Relaxed structures from a DFT study of interstitial Cu at the In core of the Lomer edge dislocation in InP (F-43m)

They can include metastable forms and reference structures, such as a clean host or a free molecule. Learned potentials proposed many of the starting structures, and made any amorphous part.

The defect in the dipole's cell (CuIn280P280, charge +1), relaxed in r2SCAN:
561
Lattice="20.6708 -20.9767 -2.0937 20.6722 20.9767 2.0832 0 0 16.707" pbc="T T T"
In 20.685 -18.772 -0.005
P 22.845 -17.264 -0.004
P 18.722 -17.209 -0.005
In 21.257 -12.772 -0.004
In 25.389 -12.775 0.007
In 17.204 -12.644 -0.004
In 13.131 -12.447 -0.004
P 23.337 -11.252 -0.004
P 27.554 -11.336 -0.006
P 19.28 -11.201 -0.005
P 11.021 -11.095 -0.003
P 15.23 -11.095 -0.004
In 8.951 -6.925 -0.003
In 13.089 -6.914 -0.004
In 17.188 -6.833 -0.004
In 21.201 -6.739 -0.005
In 25.358 -6.731 -0.006
In 29.583 -6.645 -0.006
In 33.803 -6.648 -0.008
P 11.015 -5.532 -0.003
P 6.931 -5.442 -0.003
P 15.11 -5.435 -0.003
P 19.126 -5.229 -0.005
P 23.237 -5.225 -0.006
P 27.416 -5.173 -0.007
P 35.969 -5.176 -0.009
P 31.693 -5.058 -0.008
In 9.694 -1.261 -0.005
In 12.435 -1.23 -0.002
In 5.686 -0.906 -0.002
In 16.341 -0.855 -0.004
In 1.547 -0.784 -0.001
In 20.486 -0.77 -0.005
In 24.691 -0.735 -0.006
In 38.688 -0.741 -0.01
In 28.969 -0.645 -0.007
In 34.413 -0.647 -0.009
P 20.223 -20.213 2.085
In 23.118 -15.787 2.084
In 18.999 -15.743 2.083
P 21.11 -14.25 2.082
P 25.281 -14.315 2.073
P 17.117 -14.079 2.084
In 19.294 -9.754 2.084
In 23.36 -9.752 2.087
In 27.549 -9.786 2.086
In 11.022 -9.693 2.085
In 15.215 -9.691 2.084
P 8.921 -8.326 2.087
P 13.119 -8.32 2.084
P 17.27 -8.253 2.084
P 25.451 -8.252 2.083
P 21.311 -8.217 2.084
P 29.623 -8.201 2.082
In 11.011 -4.126 2.085
In 7.062 -4.032 2.087
In 14.983 -4.02 2.086
In 18.902 -3.769 2.084
In 23.019 -3.739 2.083
In 27.263 -3.659 2.082
In 36.118 -3.664 2.08
In 31.691 -3.507 2.081
P 9.057 -2.566 2.088
P 12.969 -2.583 2.09
P 5.243 -2.305 2.098
P 16.792 -2.284 2.086
P 20.884 -2.223 2.084
P 25.048 -2.207 2.082
P 38.334 -2.21 2.079
P 29.365 -2.114 2.081
P 34.019 -2.115 2.08
In 13.578 1.999 2.092
In 4.171 2.157 2.097
In 17.847 2.178 2.084
In 22.019 2.212 2.083
In 37.276 2.25 2.078
In 26.107 2.251 2.082
In 29.918 2.761 2.08
In 33.468 2.761 2.08
P 11.051 3.216 2.093
P 6.452 3.599 2.076
P 15.6 3.616 2.086
P 19.862 3.718 2.083
P 23.99 3.767 2.082
P 27.811 4.073 2.081
P 35.575 4.074 2.079
P 31.693 4.475 2.08
In 8.956 8.048 2.097
In 13.106 8.014 2.087
In 17.323 8.172 2.084
In 21.456 8.201 2.083
In 25.509 8.329 2.081
In 29.584 8.529 2.081
P 11.035 9.622 2.088
P 15.164 9.628 2.084
P 19.37 9.712 2.084
P 23.433 9.773 2.082
P 27.484 9.878 2.081
In 25.524 14.136 2.081
In 17.354 14.237 2.084
In 21.507 14.227 2.083
P 19.473 15.745 2.083
P 23.583 15.737 2.082
In 8.612 1.986 2.163
In 20.698 -18.765 4.172
P 22.859 -17.261 4.171
P 18.727 -17.21 4.171
In 21.26 -12.773 4.172
In 25.397 -12.802 4.171
In 17.206 -12.644 4.172
In 13.132 -12.447 4.173
P 23.348 -11.265 4.169
P 27.554 -11.346 4.169
P 19.283 -11.202 4.172
P 11.022 -11.096 4.174
P 15.231 -11.096 4.172
In 8.951 -6.923 4.176
In 13.09 -6.914 4.172
In 17.189 -6.833 4.173
In 21.202 -6.74 4.173
In 25.358 -6.732 4.171
In 29.583 -6.646 4.171
In 33.803 -6.648 4.17
P 11.017 -5.532 4.173
P 6.933 -5.44 4.177
P 15.11 -5.435 4.174
P 19.126 -5.23 4.173
P 23.238 -5.225 4.171
P 27.416 -5.173 4.17
P 35.97 -5.176 4.168
P 31.693 -5.058 4.169
In 9.66 -1.23 4.183
In 12.399 -1.229 4.178
In 5.708 -0.863 4.175
In 16.332 -0.853 4.175
In 1.551 -0.78 4.179
In 20.483 -0.769 4.172
In 24.69 -0.735 4.17
In 38.692 -0.739 4.167
In 28.969 -0.645 4.169
In 34.415 -0.646 4.168
P 7.93 0.606 4.196
P 14.117 0.61 4.179
P 3.743 0.723 4.186
P 18.297 0.734 4.172
P 22.488 0.767 4.171
P 26.702 0.829 4.17
P 36.683 0.828 4.167
P 30.577 1.379 4.169
P 32.81 1.379 4.168
In 11.04 4.814 4.188
In 6.677 5.141 4.196
In 15.401 5.105 4.176
In 19.598 5.191 4.172
In 23.716 5.232 4.171
In 27.698 5.507 4.169
In 35.69 5.508 4.168
In 31.694 5.829 4.168
P 13.133 6.447 4.175
P 8.939 6.456 4.168
P 17.441 6.666 4.173
P 21.608 6.726 4.171
P 25.599 6.896 4.17
P 29.589 7.137 4.169
P 33.799 7.138 4.168
In 11.026 11.181 4.179
In 15.167 11.179 4.174
In 19.351 11.213 4.173
In 23.419 11.218 4.171
In 27.497 11.28 4.17
P 17.263 12.718 4.173
P 25.443 12.72 4.17
P 13.097 12.774 4.175
P 21.4 12.752 4.172
In 19.688 17.229 4.173
In 23.8 17.192 4.174
P 21.824 18.745 4.173
P 20.229 -20.211 6.26
In 23.121 -15.784 6.259
In 18.999 -15.743 6.26
P 21.11 -14.251 6.259
P 25.281 -14.314 6.258
P 17.117 -14.079 6.261
In 19.296 -9.755 6.26
In 23.365 -9.761 6.258
In 27.549 -9.793 6.258
In 11.023 -9.693 6.262
In 15.216 -9.692 6.26
P 8.922 -8.327 6.263
P 13.12 -8.321 6.26
P 17.272 -8.254 6.261
P 25.452 -8.256 6.258
P 21.316 -8.222 6.259
P 29.622 -8.204 6.257
In 11.021 -4.129 6.264
In 7.064 -4.022 6.264
In 14.983 -4.019 6.263
In 18.902 -3.767 6.261
In 23.019 -3.738 6.259
In 27.264 -3.659 6.258
In 36.121 -3.662 6.256
In 31.692 -3.506 6.257
P 9.07 -2.577 6.266
P 12.973 -2.58 6.264
P 5.254 -2.286 6.268
P 16.792 -2.283 6.262
P 20.884 -2.222 6.26
P 25.049 -2.206 6.259
P 38.338 -2.209 6.256
P 29.365 -2.113 6.258
P 34.021 -2.115 6.256
In 8.52 2.016 6.272
In 13.554 2.006 6.264
In 4.208 2.18 6.265
In 17.841 2.179 6.261
In 22.017 2.212 6.259
In 26.106 2.251 6.259
In 37.281 2.251 6.255
In 29.919 2.761 6.257
In 33.47 2.762 6.257
P 11.028 3.21 6.265
P 6.464 3.609 6.254
P 15.592 3.611 6.262
P 19.86 3.716 6.26
P 23.989 3.766 6.259
P 27.811 4.073 6.258
P 35.578 4.074 6.256
P 31.695 4.475 6.257
In 8.947 8.021 6.269
In 13.105 8.015 6.264
In 17.323 8.173 6.262
In 21.456 8.2 6.26
In 25.509 8.328 6.258
In 29.585 8.529 6.257
P 11.026 9.61 6.262
P 15.164 9.629 6.262
P 19.37 9.712 6.261
P 23.434 9.773 6.259
P 27.484 9.877 6.258
In 25.526 14.138 6.259
In 17.355 14.237 6.261
In 21.509 14.228 6.262
P 19.475 15.746 6.262
P 23.585 15.739 6.264
In 20.698 -18.765 8.348
P 22.859 -17.261 8.347
P 18.727 -17.209 8.348
In 21.26 -12.773 8.347
In 25.397 -12.802 8.345
In 17.205 -12.644 8.349
In 13.132 -12.447 8.35
P 23.348 -11.265 8.348
P 27.554 -11.346 8.346
P 19.283 -11.202 8.349
P 15.231 -11.095 8.349
In 13.093 -6.918 8.349
In 17.19 -6.833 8.349
In 21.202 -6.74 8.346
In 25.358 -6.732 8.345
In 29.583 -6.646 8.344
In 33.804 -6.648 8.343
P 19.127 -5.23 8.348
P 23.238 -5.225 8.347
P 27.416 -5.173 8.345
P 35.971 -5.176 8.344
P 31.694 -5.058 8.345
In 9.658 -1.221 8.349
In 16.328 -0.85 8.349
In 20.482 -0.768 8.348
In 24.689 -0.734 8.347
In 38.697 -0.737 8.343
In 28.969 -0.644 8.346
In 34.417 -0.646 8.344
P 14.113 0.613 8.35
P 18.295 0.735 8.348
P 22.488 0.767 8.348
P 26.702 0.829 8.347
P 36.686 0.829 8.343
P 30.578 1.379 8.345
P 32.811 1.379 8.345
In 15.397 5.104 8.35
In 19.596 5.191 8.348
In 23.716 5.232 8.348
In 27.698 5.507 8.346
In 35.69 5.509 8.345
In 31.695 5.829 8.345
P 17.438 6.664 8.349
P 21.607 6.725 8.348
P 25.599 6.895 8.346
P 29.589 7.137 8.346
P 33.8 7.138 8.345
In 15.168 11.18 8.35
In 19.352 11.213 8.349
In 23.42 11.218 8.347
In 27.498 11.28 8.346
P 17.264 12.718 8.35
P 25.444 12.719 8.347
P 21.401 12.752 8.35
In 19.694 17.232 8.35
In 23.814 17.205 8.349
P 11.023 -11.096 8.35
In 8.951 -6.921 8.351
P 11.02 -5.538 8.35
P 6.932 -5.438 8.351
P 15.111 -5.436 8.35
In 12.396 -1.228 8.352
In 1.564 -0.77 8.353
In 5.725 -0.849 8.352
P 7.937 0.62 8.351
P 3.756 0.736 8.353
In 11.028 4.811 8.351
In 6.655 5.107 8.352
P 8.922 6.445 8.351
P 13.128 6.444 8.35
In 11.024 11.175 8.351
P 13.095 12.772 8.35
P 21.831 18.749 8.352
P 20.223 -20.213 10.434
In 23.118 -15.787 10.434
In 18.999 -15.743 10.436
P 21.11 -14.25 10.436
P 25.28 -14.314 10.442
P 17.117 -14.078 10.437
In 19.294 -9.754 10.437
In 23.361 -9.752 10.43
In 27.549 -9.786 10.429
In 11.023 -9.693 10.438
In 15.216 -9.691 10.438
P 8.922 -8.327 10.438
P 13.119 -8.32 10.44
P 17.271 -8.254 10.438
P 25.451 -8.252 10.433
P 21.311 -8.217 10.434
P 29.623 -8.201 10.432
In 11.022 -4.129 10.436
In 7.064 -4.022 10.437
In 14.983 -4.019 10.438
In 18.902 -3.768 10.436
In 23.019 -3.739 10.435
In 27.264 -3.659 10.434
In 36.121 -3.663 10.432
In 31.692 -3.507 10.433
P 9.07 -2.577 10.432
P 12.973 -2.581 10.439
P 5.254 -2.286 10.436
P 16.792 -2.284 10.435
P 20.884 -2.223 10.436
P 25.049 -2.207 10.435
P 38.337 -2.209 10.431
P 29.365 -2.114 10.434
P 34.021 -2.115 10.432
In 8.519 2.016 10.429
In 13.554 2.006 10.435
In 4.207 2.18 10.44
In 17.841 2.179 10.436
In 22.017 2.212 10.436
In 26.106 2.251 10.435
In 37.281 2.251 10.432
In 29.919 2.761 10.434
In 33.47 2.762 10.434
P 11.028 3.209 10.436
P 6.464 3.609 10.449
P 15.592 3.611 10.437
P 19.86 3.716 10.437
P 23.989 3.766 10.436
P 27.811 4.073 10.434
P 35.578 4.074 10.433
P 31.695 4.475 10.434
In 8.947 8.022 10.432
In 13.105 8.015 10.436
In 17.323 8.172 10.436
In 21.456 8.2 10.436
In 25.509 8.328 10.435
In 29.586 8.529 10.434
P 11.026 9.61 10.439
P 15.164 9.629 10.438
P 19.37 9.711 10.437
P 23.434 9.772 10.435
P 27.484 9.877 10.434
In 25.527 14.139 10.435
In 17.356 14.238 10.438
In 21.512 14.231 10.436
P 19.476 15.746 10.437
P 23.589 15.743 10.436
In 20.684 -18.772 12.524
P 22.845 -17.264 12.521
P 18.721 -17.209 12.525
In 21.257 -12.772 12.523
In 25.389 -12.774 12.508
In 17.204 -12.644 12.526
In 13.131 -12.447 12.526
P 23.337 -11.252 12.521
P 27.554 -11.336 12.522
P 19.28 -11.201 12.526
P 11.022 -11.095 12.527
P 15.23 -11.095 12.527
In 8.951 -6.923 12.526
In 13.09 -6.914 12.528
In 17.188 -6.833 12.526
In 21.201 -6.739 12.523
In 25.358 -6.731 12.522
In 29.583 -6.645 12.521
In 33.804 -6.648 12.52
P 11.016 -5.532 12.527
P 6.933 -5.44 12.524
P 15.11 -5.435 12.527
P 19.126 -5.229 12.524
P 23.238 -5.225 12.524
P 27.416 -5.173 12.522
P 35.97 -5.175 12.52
P 31.694 -5.058 12.521
In 9.66 -1.23 12.515
In 12.399 -1.229 12.526
In 5.708 -0.863 12.528
In 16.332 -0.853 12.523
In 1.551 -0.78 12.527
In 20.483 -0.769 12.524
In 24.69 -0.735 12.524
In 38.692 -0.739 12.52
In 28.969 -0.645 12.522
In 34.414 -0.646 12.521
P 7.93 0.605 12.506
P 14.117 0.609 12.52
P 3.743 0.723 12.519
P 18.297 0.734 12.524
P 22.489 0.767 12.524
P 26.702 0.828 12.524
P 36.683 0.828 12.52
P 30.577 1.379 12.522
P 32.81 1.379 12.522
In 11.04 4.814 12.513
In 6.676 5.141 12.507
In 15.401 5.105 12.523
In 19.598 5.191 12.524
In 23.717 5.232 12.524
In 27.698 5.507 12.523
In 35.69 5.509 12.521
In 31.694 5.829 12.522
P 13.133 6.447 12.525
P 8.938 6.456 12.533
P 17.44 6.665 12.525
P 21.608 6.726 12.524
P 25.599 6.895 12.523
P 29.589 7.137 12.522
P 33.8 7.138 12.521
In 11.026 11.181 12.522
In 15.168 11.179 12.526
In 19.352 11.213 12.525
In 23.42 11.218 12.523
In 27.498 11.28 12.523
P 17.264 12.718 12.526
P 25.444 12.719 12.522
P 13.097 12.774 12.525
P 21.4 12.752 12.523
In 19.694 17.232 12.524
In 23.814 17.205 12.523
P 21.831 18.749 12.52
In 8.611 1.987 14.538
P 20.22 -20.216 14.613
In 23.1 -15.799 14.612
In 18.994 -15.743 14.613
P 25.229 -14.27 14.611
P 21.105 -14.248 14.613
P 17.114 -14.078 14.614
In 19.294 -9.754 14.614
In 23.361 -9.751 14.612
In 27.549 -9.782 14.611
In 11.022 -9.693 14.615
In 15.215 -9.691 14.615
P 8.921 -8.326 14.615
P 13.118 -8.32 14.616
P 17.27 -8.253 14.615
P 25.45 -8.251 14.612
P 21.311 -8.217 14.613
P 29.623 -8.2 14.611
In 11.011 -4.126 14.615
In 7.062 -4.032 14.615
In 14.983 -4.02 14.615
In 18.902 -3.768 14.613
In 23.019 -3.739 14.612
In 27.263 -3.659 14.611
In 36.118 -3.664 14.609
In 31.691 -3.507 14.61
P 9.057 -2.567 14.61
P 12.969 -2.583 14.613
P 5.243 -2.305 14.606
P 16.791 -2.284 14.612
P 20.884 -2.223 14.613
P 25.048 -2.207 14.612
P 38.334 -2.211 14.608
P 29.365 -2.114 14.611
P 34.019 -2.115 14.609
In 13.578 1.999 14.608
In 4.171 2.158 14.607
In 17.847 2.178 14.613
In 22.019 2.212 14.613
In 37.276 2.25 14.609
In 26.107 2.251 14.612
In 29.918 2.761 14.61
In 33.468 2.761 14.61
P 11.051 3.216 14.608
P 6.451 3.6 14.628
P 15.6 3.616 14.613
P 19.862 3.717 14.613
P 23.99 3.766 14.613
P 27.811 4.073 14.611
P 35.575 4.074 14.61
P 31.693 4.475 14.61
In 8.956 8.048 14.605
In 13.106 8.014 14.614
In 17.323 8.172 14.614
In 21.456 8.2 14.613
In 25.509 8.328 14.612
In 29.585 8.529 14.611
P 11.035 9.622 14.613
P 15.164 9.628 14.615
P 19.37 9.712 14.613
P 23.433 9.773 14.612
P 27.484 9.877 14.611
In 25.526 14.138 14.61
In 17.355 14.237 14.614
In 21.509 14.228 14.611
P 19.475 15.746 14.612
P 23.585 15.739 14.607
P 7.92 0.599 16.704
P 14.13 0.619 16.703
P 3.743 0.714 16.706
P 18.301 0.736 16.702
P 22.49 0.767 16.701
P 26.703 0.828 16.701
P 36.681 0.828 16.697
P 30.577 1.379 16.699
P 32.81 1.379 16.699
Cu 6.92 2.652 16.705
In 11.031 4.807 16.704
In 15.398 5.104 16.703
In 19.596 5.191 16.702
In 23.716 5.232 16.701
In 6.654 5.295 16.707
In 27.697 5.507 16.699
In 35.688 5.509 16.698
In 31.693 5.829 16.699
P 13.125 6.443 16.704
P 8.953 6.49 16.704
P 17.438 6.665 16.703
P 21.607 6.726 16.701
P 25.598 6.896 16.7
P 29.588 7.137 16.699
P 33.798 7.138 16.698
In 11.027 11.183 16.704
In 15.168 11.18 16.703
In 19.351 11.213 16.702
In 23.419 11.218 16.7
In 27.497 11.28 16.7
P 17.264 12.718 16.702
P 25.443 12.72 16.699
P 13.098 12.775 16.703
P 21.4 12.752 16.7
In 19.688 17.229 16.701
In 23.8 17.192 16.698
P 21.824 18.745 16.699
